Calculated properties

crystal, system, method, BSE refractive index at 589 nm
2H delafossite cuprous aluminate, uniaxial [11-20] strain of +2.4%, G0W0+BSE, 2.626